Formula & Space group & measured & Method & Computed band gap [eV] \\
\hline
monoclinic Sc2O2(SeO3) & P2_1/c & - & DD-r²SCANH with spin-orbit coupling & 7.05 \\
tetragonal SrLaPt6P2 & P4/nmm & - & r²SCAN & 0.00 \\
ZnTe & F-43m & band gap 2.26 eV (cubic, 300 K) & r²SCAN+rVV10 & 1.81 \\
triclinic LiCu5Mg3Zn4Al4Se16 & P1 & - & HSE & 1.64 \\
monoclinic CsRbSi2 & C2/c & - & HSE & 1.89 \\
rhombohedral Mg3(BO3)2 & R-3 & - & HSE & 7.21 \\
monoclinic AlSi3N & Cc & - & HSE & 1.20 \\
rhombohedral Ge2O3 & R-3 & - & HSE & 4.55 \\
Ba8Ru7O24 & R-3m & - & HSE & 1.56 \\
monoclinic Cu3Ga2IrO6 & C2/m & - & r²SCAN & 1.17 \\
pyrochlore Lu2Ti2O7 & - & - & HSE & 4.32 \\
monoclinic Sc4Se3SCl4 & P2/c & - & DD-RSH-CAM with spin-orbit coupling & 3.13 \\
rhombohedral LuOF & R-3m & - & HSE & 6.94 \\
MgSe & P63/mmc & MgSe (zinc blende, F-43m): band gap 4.05 eV (300 K) & r²SCAN & 2.65 \\
monoclinic Ca5Si2N6 & C2/m & - & DD-r²SCANH & 4.17 \\
monoclinic Cu5In2Al3O10 & C2/m & - & an optimally tuned hybrid with spin-orbit coupling & 3.23 \\